Calculations on a Ga atom (bonded to 4 O and 1 H; to 4 O without the defect; 1.74 Å from the defect) at interstitial H (charge -1; as H on metal; nearest metals Zn at 1.7 Å, Ga at 1.7 Å, Zn at 2.3 Å, Zn at 2.7 Å and Ga at 3.1 Å) in In-Ga-Zn oxide (amorphous, 4:1:1 metal atomic ratio) with r²SCAN (remark: not checked against measurements; a learned potential made the glass; usually not the lowest form at this charge; without the cell's charged background, about 0.2 eV higher per unit of positive charge; with the core hole its sign may differ) yield an initial-state Ga 1s binding energy relative to the average for gallium in the defect-free film of -0.10 eV and an initial-state contribution to the Ga 1s binding energy shift, referenced to the same atom with no defect present of -0.12 eV.

With harmonic transition-state theory on optB88-vdW//rev-vdW-DF2, we obtain for the reaction CH2C(O)O* → CH2* + CO2* on Ni(111) (remark: the same calculation in rev-vdW-DF2 missed its lab check on barriers) a log10 k_fwd (s⁻¹) at 200 °C of 6.7, a log10 k_fwd (s⁻¹) at 300 °C of 7.9, a log10 k_fwd (s⁻¹) at 400 °C of 8.8 and a log₁₀(k_−1/s⁻¹), reverse step, per site with θ = 1 for each reacting adsorbate, T = 300 °C of 5.3.

Calculations on monoclinic (P21/c) Hf₀.₅Zr₀.₅O₂ with Ga on 6.25% of cation sites and F on 3.12% of anion sites (zero external stress, random alloy modelled by one Hf₁₅Zr₁₅Ga₂O₆₂F₂ SQS) with HSE yield an orientationally averaged static dielectric constant, clamped cell of 17.8, a lowest principal low-frequency permittivity at constant strain, electronic plus ionic of 15.1, a middle principal static relative permittivity at fixed strain of 18.7 and an ε_max^S (static, largest principal value) of 19.5.

Calculations on a 6-atom Ti cluster on the bare, p(2×2)-reconstructed Si(100) surface with buckled dimers (most stable cluster geometry obtained, surface reaction not included) with GGA-PBEsol (remark: the same calculation in r2SCAN+rVV10 missed its lab check; an atom lies within the surface; a larger cell may hold a lower, longer shape; rests on an intact structure that is metastable against reacting with the surface; a cluster fell apart in this method; the flat form isn't level) yield an energy released per atom when isolated adatoms aggregate into the cluster (positive if exothermic) of -0.10 eV, an energy required to detach a single atom from the cluster onto the bare surface as an isolated adatom of 0.06 eV, a formation energy per atom relative to the bulk metal of -0.06 eV, an energy released per atom on forming the adsorbed cluster from free gas-phase atoms (positive if exothermic) of 5.88 eV and a splitting energy into 3-atom + 3-atom adsorbed clusters of 0.83 eV.

With rev-vdW-DF2, we obtain for CH₃CH₂C(ads) → CH₃CHC(ads) + H(ads) on TiSi(210) (Si termination, b < c < a setting) a r(C···H) of the scissile bond in the transition structure of 1.82 Å, an imaginary frequency of the transition state (magnitude, rigid slab) of 770 cm-1, a q_ads(TS), net Bader charge of -1.58 e and a ZPE correction to Ea,fwd of -0.15 eV.

Calculations on the decomposition CH₂OH* → HCHO* + H* over Si-terminated PtSi(011), indexed with b < a < c with harmonic transition-state theory on optB88-vdW//rev-vdW-DF2 (remark: the same calculation in rev-vdW-DF2 missed its lab check on barriers) yield a log10 k_fwd (s⁻¹) at 200 °C of 3.7, a log10 k_fwd (s⁻¹) at 300 °C of 5.1, a log10 k_fwd (s⁻¹) at 400 °C of 6.0 and a log₁₀(k_−1/s⁻¹), reverse step, per site with θ = 1 for each reacting adsorbate, T = 300 °C of -2.3.

With LAK, we obtain for interstitial H in a stack of amorphous Al2O3 between TiN(001) electrodes (1.1 Å from the electrode's outer plane at interface 1, 8.6×10¹³ per cm²) (remark: one site in one model) a Bader electron transfer from the defect to the electrode of 0.32 and a net atomic charge of H from Bader analysis of 0.35 e.

With CCSD(T)//ωB97X-D3(BJ), we obtain for bond scission in a free Ir(CO)(NO) molecule to form Ir(CO) and NO (remark: not checked against measurements; some of this molecule's thresholds have a large triples correction) a bond dissociation energy (BDE) at 0 K of 2.61 eV.

Calculations on an O-site vacancy near the SiO₂ (nitrided)/SiC (4H, polar faces) interface (nitrided SiO₂/4H-SiC(0001̄) interface 2 (C face), 4.3 Å into the a-SiO₂, site coordinated by 2 Si) with TASK (remark: one site in one model; not converged with the cell's size; the same calculation in HSE06 missed its lab check) yield an effective U for charge state +1 of -1.39 eV.

With GGA-PBEsol, we obtain for a 3-atom Rh cluster on graphene (lowest form found, unreacted with the surface) (remark: the same calculation in r2SCAN+rVV10 missed its lab check) an energy released per atom when isolated adatoms aggregate into the cluster (positive if exothermic) of 1.00 eV, an energy required to detach a single atom from the cluster onto the bare surface as an isolated adatom of 1.87 eV, a formation energy per atom relative to the bulk metal of 3.33 eV and an energy released per atom on forming the adsorbed cluster from free gas-phase atoms (positive if exothermic) of 3.34 eV.

Calculations on an extra Ru atom in organosilicate glass (SiCOH) with two methyl groups to three Si (charge +2, mean over cells' lowest sites) with r²SCAN (remark: the glass is a bond-switching model) yield an electrons lost by Ru according to Bader charge analysis of 1.32 e and a total spin moment of the cell of 3.5 μ_B.

With HSE06-D3(BJ)//r2SCAN+rVV10, we obtain for the reaction RuCpEt(CO)2 → Ru(C5H5)Et(CO)* + CO (RuCpEt(CO)2 = dicarbonyl(cyclopentadienyl)(ethyl)ruthenium) on methylated a-SiO₂ (SiOCH model) with 2.8 Si-CH₃ and 1.4 OH per nm² (A = 1.45 nm² per cell) (remark: not checked against measurements; one patch of a glass that a learned potential made; the slab may have a lower form) a final-state energy with products adsorbed, relative to reactants at infinite separation of 1.17 eV, a reaction energy including product desorption, relative to the separated reactants of 1.38 eV and a desorption energy of the gaseous by-product of 0.21 eV.

Calculations on a Si vacancy near the interface of SiO2 on Si(110) (4.7 Å into the Si from interface 1, at a site bonded to 4 Si) with HISS (remark: one site in one model; the same calculation in HSE06 missed its lab check) yield a defect level (0/-1) above EV of silicon of 0.94 eV and a defect level (-1/-2) above EV of silicon of 1.40 eV.

With ωB97M-V/C-PCM//B3LYP-D4 with no outer waters and a literature proton hydration energy, we obtain for the aqueous-phase conversion of [FeCl₂(H₂O)₄]⁺ to [FeCl₂(OH)(H₂O)₂] with release of H₂O and H⁺ (remark: the same calculation in ωB97M-V/SMD missed its lab check) an acid dissociation constant (pKa) at 25 °C of -3.9.

Calculations on a Zn atom (bonded to 4 O at 1.93 to 2.04 Å) in a-InGaZnO₄ (cooling rate 270 K/ps) (quenched structure 5, no defects) with r2SCAN with semicore states (remark: such values missed their lab check; a learned potential made the glass) yield a ⁶⁷Zn quadrupolar coupling constant C_Q of 16.7 MHz.

Calculations on wurtzite AlN with 4.17% Mg and 4.17% Ti on the cation sublattice (zero external stress, random alloy modelled by one Al₄₄Mg₂Ti₂N₄₈ SQS) with GGA-PBEsol yield a static dielectric constant perpendicular to c at fixed strain of 8.64 and a static dielectric constant along c at fixed strain of 10.51.